Computed values

We ran r2SCAN and r2SCAN+rVV10 on Ga2TeS2 (#109) (remark: signs depend on the cell's orientation) and found that its ionic contribution to the electro-optic coefficient r33 is -0.17 pm/V, its ionic contribution to the electro-optic coefficient r13 is -0.02 pm/V and its ionic contribution to the electro-optic coefficient r51 is -0.18 pm/V.

When ZnGaON (#26) is calculated with r²SCAN (remark: signs depend on the cell's orientation), the ionic contribution to the electro-optic coefficient r33 is 0.87 pm/V, the ionic contribution to the electro-optic coefficient r23 is -0.46 pm/V, the ionic contribution to the electro-optic coefficient r42 is -0.45 pm/V, the ionic contribution to the electro-optic coefficient r13 is -0.22 pm/V and the ionic contribution to the electro-optic coefficient r51 is 0.20 pm/V.

When WMo2Se2S4 (#156) is calculated with r2SCAN and r2SCAN+rVV10 (remark: signs depend on the cell's orientation), the ionic contribution to the electro-optic coefficient r33 is 0.04 pm/V, the ionic contribution to the electro-optic coefficient r51 is -0.04 pm/V, the ionic contribution to the electro-optic coefficient r13 is -0.01 pm/V and the ionic contribution to the electro-optic coefficient r22 is 0.02 pm/V.

When Ba6Nb2O11 (#1) is calculated with r²SCAN (remark: signs depend on the cell's orientation), the ionic contribution to the electro-optic coefficient r22 is 0.92 pm/V, the ionic contribution to the electro-optic coefficient r21 is 0.54 pm/V, the ionic contribution to the electro-optic coefficient r32 is -0.38 pm/V, the ionic contribution to the electro-optic coefficient r52 is 0.47 pm/V, the ionic contribution to the electro-optic coefficient r61 is 0.39 pm/V and the ionic contribution to the electro-optic coefficient r13 is 0.43 pm/V.

We ran r²SCAN on InAl3As4 (P-43m) (remark: signs depend on the cell's orientation) and found that its ionic contribution to the electro-optic coefficient r41 is 0.54 pm/V.

We ran r²SCAN on ZrSnO4 (#119) (remark: signs depend on the cell's orientation) and found that its ionic contribution to the electro-optic coefficient r51 is 2.88 pm/V and its ionic contribution to the electro-optic coefficient r13 is 1.53 pm/V.

We ran r²SCAN on TiIrZnAl (F-43m) (remark: signs depend on the cell's orientation) and found that its ionic contribution to the electro-optic coefficient r41 is -0.53 pm/V.

We ran r2SCAN and r2SCAN+rVV10 on HfZrSeS5 (#6) (remark: signs depend on the cell's orientation) and found that its ionic contribution to the electro-optic coefficient r11 is 1.51 pm/V, its ionic contribution to the electro-optic coefficient r33 is 0.63 pm/V, its ionic contribution to the electro-optic coefficient r21 is 0.34 pm/V, its ionic contribution to the electro-optic coefficient r62 is 0.32 pm/V, its ionic contribution to the electro-optic coefficient r51 is 0.06 pm/V and its ionic contribution to the electro-optic coefficient r13 is -0.25 pm/V.

We ran r2SCAN and r2SCAN+rVV10 on GaSeS (#1) (remark: signs depend on the cell's orientation) and found that its ionic contribution to the electro-optic coefficient r22 is -3.09 pm/V, its ionic contribution to the electro-optic coefficient r13 is 1.26 pm/V, its ionic contribution to the electro-optic coefficient r43 is -1.33 pm/V, its ionic contribution to the electro-optic coefficient r11 is 1.61 pm/V, its ionic contribution to the electro-optic coefficient r23 is 2.27 pm/V and its ionic contribution to the electro-optic coefficient r62 is -0.91 pm/V.

When Si (#217) is calculated with r²SCAN (remark: signs depend on the cell's orientation), the ionic contribution to the electro-optic coefficient r41 is 0.01 pm/V.

When Cu2ZnSiSe2S2 (C2) is calculated with r²SCAN (remark: signs depend on the cell's orientation), the ionic contribution to the electro-optic coefficient r63 is 0.42 pm/V, the ionic contribution to the electro-optic coefficient r52 is 0.38 pm/V, the ionic contribution to the electro-optic coefficient r32 is 0.42 pm/V, the ionic contribution to the electro-optic coefficient r12 is -0.39 pm/V, the ionic contribution to the electro-optic coefficient r43 is 0.28 pm/V and the ionic contribution to the electro-optic coefficient r61 is -0.16 pm/V.

We ran r²SCAN on Cs2LiPO4 (Cmc21) (remark: signs depend on the cell's orientation) and found that its ionic contribution to the electro-optic coefficient r33 is 1.49 pm/V, its ionic contribution to the electro-optic coefficient r13 is -1.50 pm/V, its ionic contribution to the electro-optic coefficient r51 is -1.24 pm/V, its ionic contribution to the electro-optic coefficient r42 is 0.11 pm/V and its ionic contribution to the electro-optic coefficient r23 is -0.20 pm/V.

We ran r²SCAN on Mg3TeO6 (#146) (remark: signs depend on the cell's orientation) and found that its ionic contribution to the electro-optic coefficient r33 is 0.18 pm/V, its ionic contribution to the electro-optic coefficient r13 is -0.60 pm/V, its ionic contribution to the electro-optic coefficient r11 is 0.07 pm/V, its ionic contribution to the electro-optic coefficient r22 is 0.07 pm/V, its ionic contribution to the electro-optic coefficient r41 is -0.14 pm/V and its ionic contribution to the electro-optic coefficient r51 is 0.09 pm/V.

We ran r2SCAN and r2SCAN+rVV10 on HgIn4P4S (R3m) (remark: signs depend on the cell's orientation) and found that its ionic contribution to the electro-optic coefficient r22 is 1.68 pm/V, its ionic contribution to the electro-optic coefficient r51 is 1.66 pm/V, its ionic contribution to the electro-optic coefficient r13 is 0.02 pm/V and its ionic contribution to the electro-optic coefficient r33 is 1.43 pm/V.

When SrAg2SiSe2S2 (#5) is calculated with r²SCAN (remark: signs depend on the cell's orientation), the ionic contribution to the electro-optic coefficient r43 is -2.39 pm/V, the ionic contribution to the electro-optic coefficient r32 is -2.09 pm/V, the ionic contribution to the electro-optic coefficient r12 is 1.36 pm/V, the ionic contribution to the electro-optic coefficient r61 is 1.47 pm/V, the ionic contribution to the electro-optic coefficient r41 is 0.60 pm/V and the ionic contribution to the electro-optic coefficient r63 is -0.91 pm/V.

When GaHfSbO6 (#102) is calculated with r²SCAN (remark: signs depend on the cell's orientation), the ionic contribution to the electro-optic coefficient r33 is -0.57 pm/V, the ionic contribution to the electro-optic coefficient r51 is -0.05 pm/V and the ionic contribution to the electro-optic coefficient r13 is -0.04 pm/V.